* reaction (CH₂SiH₃)₂⁺(g) → SiH₃CH₂CH₂SiH₂(g) + H⁺(g), parent molecule: 1,4-disilabutane: ωB97M-V//ωB97X-D3(BJ) (remark: not checked against measurements) D(0 K) 8.30 eV
* the Hf adatom on Al/Hf-terminated CrB-type HfAl(001), ideal cut: RPBE (remark: the same calculation in r2SCAN missed its lab check on pure metals' adatoms; its lowest form is Hf on Al's site plus Al adatom; a lower path may exist; uses lower magnetic states in which it wasn't relaxed; this ideal face wouldn't be stable in equilibrium) migration barrier across [100] 2.17 eV, diffusion barrier across [100] measured from the lowest-energy metastable state on the pathway 1.72 eV, E‡ for migration at right angles to [100], relative to the unreconstructed defect configuration 1.02 eV
* the reaction CH3CHC(O)CHCHCHCH* + O* → CH3CHC(O)CHCHCHC* + OH* on Ir(111): harmonic transition-state theory on RPBE//rev-vdW-DF2 log10 of the forward rate constant in site⁻¹ s⁻¹ at 200 °C and unit coverages -0.3, log10 of the forward rate constant in site⁻¹ s⁻¹ at 300 °C and unit coverages 2.2, log10 of the forward rate constant in site⁻¹ s⁻¹ at 400 °C and unit coverages 4.0, log10(k_rev/s⁻¹) at 300 °C, per site at unit coverages 3.4
* interstitial B at the Σ3 (112)[1-10] symmetric tilt grain boundary in L12 Al3Sc, one solute atom per 1.64 nm²: PBEsol (remark: not checked against measurements) segregation energy for the energetically preferred site, interstitial solute in bulk Al₃Sc as reference (negative = stable segregation) -1.16 eV
* the Σ17 (410)[001] symmetric tilt grain boundary in bcc Nb: r2SCAN (remark: this method missed its lab check; may depend on the cell's size) GBE 1.182 J/m2, excess volume per unit area 0.13 Å
* the reaction dmap* → CH3N(CH3)CH2C(CH3)O* + H* on Ni-terminated δ-Ni2Si(100) (axes b < a < c), dmap: 1-dimethylamino-2-propoxide: harmonic transition-state theory on optB88-vdW//rev-vdW-DF2 (remark: the same calculation in rev-vdW-DF2 missed its lab check on barriers) log10(kf/s⁻¹) at 200 °C 2.2, log10(kf/s⁻¹) at 300 °C 4.1, log10(kf/s⁻¹) at 400 °C 5.5, log10(k_rev/s⁻¹) at 300 °C, per site at unit coverages 7.6
* reaction YOBr(g) → YO(g) + Br(g): ωB97M-V//ωB97X-D3(BJ) (remark: not checked against measurements) bond strength (BDE, 0 K) 4.12 eV
* amorphous SiO2 with 4.1 OH per nm², reaction O-[C4H12NSi]* + HfCp2Me2 → O-Hf(C5H5)2Me* + [C4H12NSi]Me (HfCp2Me2 = bis(cyclopentadienyl)dimethylhafnium) at a full inhibitor layer of bis(dimethylamino)dimethylsilane (bound by SiMe2(NMe2)2 + H* → SiC4H12N* + C2H7N; 2.1 per nm²), 1.45 nm² cell: rev-vdW-DF2//r²SCAN+rVV10 (remark: not checked against measurements; a higher saddle may lie on the way; from a constrained structure, not a true saddle; one patch of a glass that a learned potential made; the slab has a lower form) ΔE‡ relative to the separated reactants 2.04 eV, activation energy from the adsorbed state 2.84 eV
* reaction Ti(N(CH3)2)2Cl2* + H* → Ti(N(CH3)2)2Cl* + HCl* on Si-terminated C54-TiSi2(111): RPBE//rev-vdW-DF2 (remark: this method puts whole depositions too far uphill) ΔE of reaction with adsorbates at infinite separation 1.12 eV
* the reactant complex of the gas-phase ligand exchange TaBr5 + Al(C2H5)3 → Ta(C2H5)Br4 + Al(C2H5)2Br, singlet: r²SCAN-D4//ωB97X-D3(BJ) (remark: not checked against measurements) H_rel (298 K, separated reactants as zero) -34.8 kJ mol⁻¹
* gas-phase reaction [ZnF2]2 → 2 ZnF2: ωB97M-V//PBE0-D3(BJ) (remark: not checked against measurements) enthalpy of dissociation at 298 K 125.4 kJ mol⁻¹, reaction Gibbs energy, ΔrG, at T = 298 K and p = 1 bar 87 kJ mol⁻¹, reaction Gibbs energy, ΔrG, at T = 500 K and p = 1 bar 58 kJ mol⁻¹, reaction Gibbs energy, ΔrG, at T = 700 K and p = 1 bar 30 kJ mol⁻¹
* VSi2 [P6222], free-standing 0.35 nm thick (10-10) film, 5 atomic layers, both faces Si-terminated and cut 0.64 Å above the next Si layer: RPBE on rescaled r²SCAN geometries (remark: functionals differ widely on its moments) max. site magnetic moment 0.78 μ_B, lowest signed atom-resolved magnetic moment (positive along the largest moment) -0.01 μ_B, Σμ_i over all atoms in the 8-atom cell 1.50 μ_B
* pristine Ru(0001), tetrakis(dimethylamido)hafnium adsorbed on a full inhibitor layer of HCOOH (bound by HCOOH → CHO2* + ½ H2; 7.6 per nm²), surface cell area 1.57 nm², p = 10 Pa: transition-state theory on optB88-vdW//r²SCAN+rVV10 (remark: not checked against measurements; with estimated vibrations) log10 of the equilibrium site occupancy (fraction of sites) by the intact molecule at 250 °C, neglecting reactions -5.4
* single gas-phase pair of neutral Rb and Nb atoms, vs. Ecm, classical scattering on the repulsive part of V(r), lowest state found: scalar-relativistic PBE0 (remark: not checked against measurements) momentum-transport cross section for collisions at 100 eV 4.98 Å², momentum-transport cross section for collisions at 300 eV 3.09 Å², momentum-transport cross section for collisions at 1000 eV 1.63 Å², momentum-transport cross section for collisions at 3000 eV 0.846 Å²
* r-TiO₂ (rutile phase), (111) film clamped to the lattice of SnO2, space group Cc, the ideal rutile cell's axes a ≤ b, single domain at 0 K and fixed strain: r²SCAN+rVV10 with PBEsol's Born charges and ε∞ (remark: this method missed its lab check; the cell is polar, so this may be a frozen ferroelectric's response; undoped rutile TiO2 comes out much too soft) lowest principal static k-value 40.1, median eigenvalue of the static permittivity tensor εs 109, highest principal value of the static permittivity tensor 176
* isolated Mo atom on a suspended pristine GaS monolayer: r²SCAN+rVV10 (remark: this method missed its lab check; the top is a crossing of two electronic states; the highest hop lies on one face, not in the crossing) transition-state energy for penetration relative to the free atom -0.15 eV, transition-state energy for passing through the sheet, relative to bulk Mo 5.84 eV
* amorphous InGaZnO4, O atom (bonded to 1 In, 1 Ga and 2 Zn; 2.64 Å from the defect) at an O vacancy (charge +2; the missing O was bonded to 1 In and 2 Ga; nearest metals In at 2.1 Å, Ga at 2.6 Å, Ga at 2.7 Å, Ga at 2.8 Å and Zn at 3.0 Å): HSE06 on r²SCAN geometries (remark: such values missed their lab check; a learned potential made the glass; includes a lasting rearrangement of the glass) oxygen-17 quadrupolar coupling C_Q 2.40 MHz
* monoclinic ZrO₂, As at the O position (As(O)), charge +2, spin 1/2, on the O site with 3 Zr at a mean 2.09 Å, about C1 symmetry, nucleus: Zr with 6 O at 2.05 to 2.21 Å and 1 As at 2.58 Å, 2.58 Å from the atom with the most spin: HSE06 (remark: this charge is never the stable one; the sign means little, as η is near 1) quadrupolar coupling constant of ⁹¹Zr 40.4 MHz, η_EFG 0.97
* gaseous AlH2Ph, name: dihydrido(phenyl)aluminium: ωB97M-V//ωB97X-D3(BJ) E(cation//cation) − E(cation//neutral) -0.24 eV, energy of the optimised anion relative to the vertically formed anion -0.12 eV
* AlN(0001) with three NH₂ and one NH₃ per four surface Al atoms (one adsorbate on each), band of the antisymmetric N-H stretch of hydrogen-bonded NH3 bonded to Al (3 modes per cell), lateral cell size 1.0 nm²: PBEsol (remark: the slab has an unscreened polarization field) bond length averaged over the stretching bonds 1.041 Å
* Si:Al (Fd-3m, [Al] = 7.7×10²⁰ cm⁻³, 1.56% of Si sites), periodic dopants in the neutral charge state, lattice vectors of the r2SCAN-relaxed undoped host, spin-orbit effects omitted: TASK on r²SCAN geometries (remark: not checked against measurements) carrier group velocity at the Fermi surface divided by that of the pristine host band, corrected for the array's zone folding 0.98, Bloch character of the unfolded band at the Fermi energy 88 %, Al-derived fraction of the band at the Fermi level EF 3.9 %, percentage contribution of the replaced atom to the undoped band at the Fermi level 1.6 %
* O vacancy next to 2 substitutional N on 2 neighboring O sites, near the interface of amorphous Al₂O₃ on amorphous InGa₃Zn₂O₈, depth in a-InGa₃Zn₂O₈ = 0.3 Å, relative to interface 1: HSE06 (remark: one site in one model) spin-only total magnetic moment of the supercell, charge state -1 1 μ_B, maximum Hirshfeld spin moment on a single atom (Zn), charge state -1 0.28 μ_B
* Zn-Ti co-doped wurtzite AlN with 16.7% Zn and 16.7% Ti on the cation sites, (0001) film, +3% biaxial strain, one Al₃₂Zn₈Ti₈N₄₈ SQS, single-domain: r²SCAN+rVV10 (remark: this method missed its lab check) effective d33 of a film clamped by its substrate, along the film normal 12.51 pm/V
* single gas-phase pair of neutral Be and Cl atoms, vs. Ecm, classical scattering on the repulsive part of V(r), lowest state found: scalar-relativistic r²SCAN (remark: not checked against measurements) momentum-transport cross section for collisions at 100 eV 1.81 Å², momentum-transport cross section for collisions at 300 eV 0.838 Å², momentum-transport cross section for collisions at 1000 eV 0.326 Å², momentum-transport cross section for collisions at 3000 eV 0.111 Å²
* CH4 adsorbed on Mo(110): rev-vdW-DF2 C–H bond distance in the adsorbate 1.10 Å
* Al [Fm-3m], interstitial O paired with Ta substituting for Al, 3.49 Å pair in a 108-site cell, 2 host atoms common to both first shells, O–Al coordination number 4: PBEsol on rescaled r²SCAN geometries (remark: not checked against measurements; takes r2SCAN's k-mesh correction, which is too large for this functional; the interaction reaches far, so further shells and periodic images may matter; may not be converged with the k-mesh) E_bind (> 0 attractive, < 0 repulsive) -0.013 eV
* amorphous gallium zinc oxide with an atomic Ga:Zn ratio of 5:1, Ga atom (bonded to 4 O; 3.95 Å from the defect) at an O vacancy holding one H (charge +1; as H on metal; the missing O was bonded to 3 Ga; nearest metals Ga at 2.0 Å, Ga at 2.4 Å, Ga at 2.5 Å, Ga at 3.1 Å and Zn at 3.5 Å): HSE06 on r²SCAN geometries (remark: such values missed their lab check; a learned potential made the glass) quadrupole interaction constant C_Q of the ⁷¹Ga nucleus 16.1 MHz
* gas-phase reaction HfCl4(C2H4) → HfCl4 + C2H4: r²SCAN-D4//PBE0-D3(BJ) (remark: not checked against measurements) reaction enthalpy for bond cleavage at 298 K 15.3 kJ mol⁻¹
* Σ = 33 (225)[1-10] symmetrical tilt GB in CsCl-type RuAl: r2SCAN (remark: a lower structure may exist) largest interstitial void radius, measured to the nearest nucleus 1.97 Å
* amorphous indium zinc oxide with an atomic In:Zn ratio of 5:1, In atom (bonded to 5 O; 3.60 Å from the defect) at an O vacancy holding two H (charge +2; as one H on metal and a hydroxyl; the missing O was bonded to 4 In and 1 Zn; nearest metals Zn at 2.0 Å, In at 2.3 Å, In at 2.6 Å, In at 2.7 Å and In at 2.8 Å): r2SCAN (remark: such values missed their lab check, which had only other elements; a learned potential made the glass) C_Q (e²qQ/h) of ¹¹⁵In -256 MHz, quadrupolar asymmetry 0.22
* Hf₀.₅Zr₀.₅O₂ in the monoclinic P21/c phase, epitaxially strained to the (101) plane of the polar phase at -3% biaxial strain, in its own lowest-energy orientation, single Hf₁₆Zr₁₆O₆₄ SQS: r²SCAN+rVV10 (remark: not checked against measurements; the monoclinic phase is strongly distorted) mean strain-clamped static permittivity, electronic plus ionic 24.1, static permittivity normal to the film (at fixed strain, with its long axis at about 45° to the film's normal, its twofold axis in the film's plane and the normal within its acute angle) 20.6, ε∞ (mean) 4.72, smallest principal component of the clamped static dielectric tensor 16.5, intermediate principal component of the static permittivity tensor (clamped) 21.2, largest principal static εr at constant strain 34.7
* SrCd2 [Imma], r2SCAN structure, axes a < b < c: r²SCAN+SOC + Boltzmann transport with a constant mean free path (remark: the same calculation in r2SCAN missed its lab check) ordinary low-field Hall coefficient RH for B ∥ a at 295 K (negative for electrons) -2.20 ×10⁻¹⁰ m³/C, 295 K ordinary Hall coeff. (low field, B along b, − for electrons, + for holes) 2.44 ×10⁻¹⁰ m³/C, RH (ordinary, B → 0, B ∥ c, T = 295 K, negative if electron-like) 0.809 ×10⁻¹⁰ m³/C, 295 K ordinary Hall coeff. (low field, avg. over directions, − for electrons, + for holes) 0.352 ×10⁻¹⁰ m³/C